| Formula | System | Theory | Remark | Result |
|---|---|---|---|---|
| NiSi deposited by thermal ALD on Ni/Si-terminated NiSi(010) (axes b < a < c), Ni(CH<sub>2</sub>CHCH<sub>2</sub>)<sub>2</sub> then SiH<sub>2</sub>I<sub>2</sub> | doses: 10 Pa for 2 s then 100 Pa for 10 s, with 5 s purges | a mean-field microkinetic model on rev-vdW-DF2 (worse than guessing on published processes) | this model missed its lab check; growth from the precursor alone may be false; the precursor already loosens a ligand as it lands; the model has no sink for the precursor's carbon, so any that stays limits growth; some by-products' volatility is assumed; saturation is unsure, as dense layers rebuild the surface; by-products leave only because the model's crowding weakens their binding; unlimited, CVD-like growth from an endless supply of gas, off the film's composition, with solid C favoured | net Ni growth per cycle (300 °C) 330 atoms/nm²; net Si growth per cycle (300 °C) 6.4 atoms/nm²; net Ni growth per cycle (400 °C) 12000 atoms/nm²; net Si growth per cycle (400 °C) 130 atoms/nm² |
| thermal Ni(dmap)2/N<sub>2</sub>O ALD process for Ni on Ni(111) | doses: 10 Pa for 2 s then 100 Pa for 10 s, with 5 s purges, dmap: 1-dimethylamino-2-propoxide | a mean-field microkinetic model on r²SCAN+rVV10//rev-vdW-DF2 (worse than guessing on published processes) | this model missed its lab check; the model has no sink for the precursor's carbon, so any that stays limits growth; self-limited growth, with solid C favoured | net Ni growth per cycle (200 °C) 1.3 atoms/nm² |
| thermal ALD of NiSi2 on Si-terminated NiSi2(111) from Ni(CO)4, then SiH3CH3 | doses: 10 Pa for 2 s then 100 Pa for 10 s, with 5 s purges | a mean-field microkinetic model on r²SCAN+rVV10//rev-vdW-DF2 (worse than guessing on published processes) | this model missed its lab check; growth from the precursor alone may be false; the model has no sink for the precursor's carbon, so any that stays limits growth; saturation is unsure, as dense layers rebuild the surface; no growth of NiSi2; that may be false, as this functional puts deposition too far uphill | net Ni growth per cycle (200 °C) 0.00 atoms/nm²; net Si growth per cycle (200 °C) 0.00 atoms/nm² |
| thermal ALD of Ni<sub>2</sub>Si on the Ni-terminated δ-Ni<sub>2</sub>Si(100) surface (axes b < a < c), with CpNi(NO) as the first and SiH<sub>2</sub>I<sub>2</sub> as the second reactant | doses: 10 Pa for 2 s then 100 Pa for 10 s, with 5 s purges | a mean-field microkinetic model on rev-vdW-DF2 (worse than guessing on published processes) | this model missed its lab check; the precursor already loosens a ligand as it lands; the model has no sink for the precursor's carbon, so any that stays limits growth; some by-products' volatility is assumed; saturation is unsure, as dense layers rebuild the surface; by-products leave only because the model's crowding weakens their binding; self-limited growth, off the film's composition | net Ni growth per cycle (200 °C) 6.0 atoms/nm²; net Si growth per cycle (200 °C) 12 atoms/nm² |